Calculated properties

diamond cubic Si, substitutional In dopant paired with a Ni interstitial (In_Si–Ni_i), charge 0, spin 1/2, about Cs symmetry, nucleus: Si with 3 Si at 2.33 to 2.35 Å, 1 Ni at 2.35 Å and 1 In at 2.68 Å, 2.35 Å from the atom with the most spin, mean of 2 alike; r2SCAN on HSE06 geometries (remark: the isotropic part lacks core polarization); isotropic HFCC of ²⁹Si -15.2 MHz; silicon-29 dipolar hyperfine coupling constant (A∥ − A_iso)/2 -13.1 MHz
4H-SiC, F atom occupying a C lattice site paired with a Ti atom occupying a Si lattice site (F_C–Ti_Si), 4H polytype, charge 0, spin 1/2, on the hexagonal site of Si and the quasi-cubic site of C, about Cs symmetry, nucleus: Si with 4 C at 1.88 to 1.90 Å, 5.21 Å from the atom with the most spin, mean of 2 alike; DD-PBE0 on HSE06 geometries (remark: the isotropic part lacks core polarization); isotropic HFCC of ²⁹Si -19.0 MHz; silicon-29 dipolar hyperfine coupling constant (A∥ − A_iso)/2 -1.43 MHz
β-Si3N4 [P63/m], Ag atom occupying a Si lattice site (Ag_Si), charge -1, spin 1, about Cs symmetry, nucleus: Si with 4 N at 1.69 to 1.74 Å, 3.19 Å from the atom with the most spin, mean of 2 alike; PBEsol on HSE06 geometries (remark: the isotropic part lacks core polarization); isotropic HFCC of ²⁹Si 4.74 MHz; silicon-29 dipolar hyperfine coupling constant (A∥ − A_iso)/2 -0.69 MHz